First-principles data

Calculations on a surface Hf atom (bonded to 6 O, and to N of the adsorbate; 0.9 Å below the adsorbate-free surface's top heavy atom) beside reacted SiMe2(NMe2)2 (split into C4H12NSi (on Hf and O) and C2H6N (on Hf)) on pristine monoclinic HfO$_2$($\bar{1}$11) (coverage 0.76 per nm²) with r²SCAN ΔSCF on r²SCAN+rVV10 geometries (remark: its lab check passed, but had no case like this; its calibration, in a metal, may not carry over; other products may be lower; less sure for a transition metal in a compound) yield a Hf 4f7/2 binding energy (referenced to the vacuum level of the adsorbate-free surface, calibrated to one measured line) of 21.84 eV.